Simulation summary

water-induced Si–Si bond scission in the Si(SiH$_3$)$_2$(OH)-SiH$_3$ cluster model of silicon in aqueous solution, no further explicit waters, etchant at 1 mol/L, direct path with no adduct
functional: DLPNO-CCSD(T)/CBS//B3LYP-D4 plus ωB97M-V/SMD solvation
remark: this method missed its lab check
Gibbs energy of the transition state relative to the separated reactants (Si-O forms, Si-Si breaks and H transfer, 25 °C): 161.0 kJ/mol
product-complex free energy at 25 °C, referenced to the free reactants: -64.6 kJ mol⁻¹